crystal, system, method, remark, result
aqueous cleavage of the Al-O bond of Al(OH)2(H2O)-OSi(OH)3 (a cluster model of a silicate of Al) by water (helped by NH3), "3 extra explicit H2O, [etchant] = 1 M, hydrolysis pathway", r2SCAN-D4/SMD//B3LYP-D4, "this method missed its lab check; the metal has fewer neighbors than in many solids, so may react far more easily than its film; the metal may hold too few waters; ωB97M-V's barriers on metals are below measured ones; forms with a further bridge, which can be much lower, were left out", largest free energy barrier at 25 °C measured from the reactants or any preceding minimum 68.4 kJ mol⁻¹; log10 of the pseudo-first-order Eyring rate constant per bond in s⁻¹ at 25 °C and 1 mol/L etchant 0.8
α-cristobalite SiO2(101) with 4.9 single silanols per nm², "band of the bend of CH bonded to two C and Ru (mixed with the wag of CH2 bonded to two C; the 3rd highest in wavenumber of 8 such; one mode per cell) at the reacting site after the step Ru(chd)(CO)3 → Ru(chd)(CO)2* + CO (chd = 1,3-cyclohexadiene), 1.6 nm² cell", r2SCAN+rVV10, the product may have lower forms, band composition (share of the assigned motion) 71 %